α-GaN, (Ge_Ga–Fe_Ga) defect complex, charge 0, spin 2, about C1 symmetry, nucleus: Ga with 4 N at 1.92 to 1.96 Å, 3.15 Å from the atom with the most spin, the lower in isotropic coupling's size of 2 such; DFT-HSE06; ⁶⁹Ga quadrupole coupling constant: -9.13 MHz; EFG asymmetry (Vxx − Vyy)/Vzz: 0.29; integrated spin magnetization in the atom's Voronoi volume: 0.008 electrons; PAW-sphere s spin population of the atom: 0.002 electrons; spin-up minus spin-down p occupation in the atom's PAW sphere: 0.003 electrons; d-orbital spin population in the atom's PAW sphere: 0.003 electrons